First-principles data

We ran mBJ on Na3Ag2AuC6 (C2/m) and found that its electron effective mass is 0.40 mₑ.
When orthorhombic Hf$_2$TaAlC$_4$ (Pmmm, #47) is calculated with sX-LDA, the computed energy gap is 0.00 eV.
We ran r2SCAN on tetragonal SrAg$_2$Se$_2$ (I4/mmm, #139) and found that its electron effective mass is 0.13 mₑ.
When Ca3BeN2O (P4/mmm) is calculated with PBEsol, the bulk modulus B is 98 GPa.
We ran MACE-MPA-0 (machine-learned potential) on tetragonal Ag$_2$AlBS$_4$ (I$\bar{4}$, #82) (-0.75% biaxial strain in the (001) plane) and found that its energy relative to the unstrained structure is 0.540 meV per atom and its ⟨σ$_∥$⟩ (tension positive) is -0.611 GPa.
We ran PET-MAD-S 1.6+D3(BJ) (machine-learned potential) on orthorhombic Cd$_3$Hg$_2$S$_2$Te$_3$ (Imm2, #44) and found that its E$_{form}$ is -0.47 eV per atom.
We ran r2SCAN on cubic Rb$_2$PdH$_6$ (Fm$\bar{3}$m, #225) (+1.6% uniaxial strain along [110], other dimensions held) and found that its minimum optical phonon frequency ω$_{min}$ at the Γ point (imaginary modes negative) is 73.56 1/cm, its mean clamped-ion dielectric constant is 2.637 and its orientationally averaged refractive index in the long-wavelength limit is 1.624.
We ran SCAN+rVV10 on tetragonal Ga$_2$AlBN$_4$ (P$\bar{4}$2m, #111) and found that its electron effective mass is 0.28 mₑ.
We ran EAM (force field) on TiAu4 (I4/m) (-0.75% uniaxial strain along [100]) and found that its minimum optical phonon frequency ω$_{min}$ at the Γ point (imaginary modes negative) is 71.62 1/cm.
We ran HSE06 on tetragonal BaRuNiAs$_2$ (I$\bar{4}$m2, #119) and found that its electronic DOS in a window of about ±0.2 eV centered on the Fermi energy is 0.458 states/eV per atom, its G$_{Hill}$ is 50.02 GPa, its E$_{Hill}$ is 125.6 GPa, its second-order elastic constant C$_{11}$ is 165.6 GPa, its second-order elastic constant C$_{12}$ is 57.43 GPa and its second-order elastic constant C$_{13}$ is 56.73 GPa.
When orthorhombic BaTlSb (Cmc2$_1$, #36) is calculated with PET-OMat-S+D3(BJ) (machine-learned potential), the mean atomic volume is 38.4 A^3/atom.
When monoclinic TiSnS$_4$ (Cm, #8) is calculated with r2SCAN+D3(BJ), the mean atomic volume is 21.3 A^3/atom.